DFT results

TiSi2 (Cmcm), substitutional Sb impurity at the Ti site, rich limits from the elemental reference phases or the onset of spontaneous vacancy formation, neglecting secondary compound phases by PBEsol on r2SCAN geometries (remark: not checked against measurements) => heat of solution of bulk antimony at the Ti-rich limit 6.34 eV, heat of solution of bulk antimony at the Si-rich limit 4.33 eV
Al2SiO5-covered GaN(0001), N atom (bonded to 3 Ga at 1.85 to 1.86 Å; 0.0 Å from the defect's centre; 1.1 Å into the GaN from the interface at the N face (000-1) of GaN) at an N dangling bond (backed by three Ga) (charge -1; 1.1 Å into the GaN from the interface at the N face (000-1) of GaN) in a stack by HSE06 ΔSCF (remark: atoms' shifts narrowly missed their lab check; one small model of the interface) => EB(N 1s, with defect) − EB(N 1s, same atom without defect) -2.65 eV
Al3YN4 (Cm), substitutional Re impurity at the Al site, ordered-alloy cell, site 2a, N coordination number 4, mean interatomic distance to these N atoms 1.96 Å by HSE06 (remark: spin-orbit coupling matters here, and is left out; less sure for a partly filled d or f shell; a charge may not be stable; the host's gap may be too narrow) => transition level ε(2+/+) measured from the VBM 2.23 eV, transition level ε(2+/+) measured down from the CBM 1.50 eV, transition level ε(+/0) measured from the VBM 2.40 eV, transition level ε(+/0) measured down from the CBM 1.33 eV, transition level ε(-/2-) measured from the VBM 3.56 eV, transition level ε(-/2-) measured down from the CBM 0.17 eV
ZrSiO4 (I41/amd), N on O's site next to N on O's site, charge -1, spin 1/2, about C1 symmetry, nucleus: O with 1 Si at 1.63 Å and 2 Zr at 2.13 to 2.26 Å, 2.81 Å from the atom with the most spin by r2SCAN on HSE06 geometries (remark: this charge is never the stable one) => net spin within the atom's Voronoi cell 0.016 electrons